First-principles data

Compound	Symmetry	Theory	Bulk elastic modulus [GPa]
PdS2	P-1	r2SCAN+rVV10	46
SbP4	C2/m	r2SCAN+rVV10	35
CoTh	R-3m, #166	r2SCAN+rVV10	48
EuCa3Se2S2	I4/mmm, #139	r2SCAN+rVV10	57